{"formula": "zinc-blende SiGe", "sg": "F-43m", "case": "-0.8% biaxial strain in the (110) plane", "xc": "MS2", "theoretical minimum direct band gap [eV]": 2.579}
{"formula": "α-HFeO2", "case": "+3% biaxial strain in the (010) plane", "xc": "PBEsol+U", "theoretical band gap [eV]": 1.85}
{"formula": "In2CoAu6Pd", "sg": "No. 156", "xc": "DFT (PBE)", "remark": "not the ground state", "D_calc [g cm⁻³]": 13.07, "mean distance to the closest neighbouring atom [Å]": 2.707, "lattice parameter a [Å]": 4.517, "lattice parameter c [Å]": 11.34, "average distance from the Co site to its 11 nearest neighbors [Å]": 2.930}
{"formula": "Na2PdC2", "sg": "P-3m1", "case": "+2.4% biaxial strain in the (0001) plane, other dimensions held", "xc": "DFT (PBEsol)", "remark": "doubtful", "ε(0)": 13.2}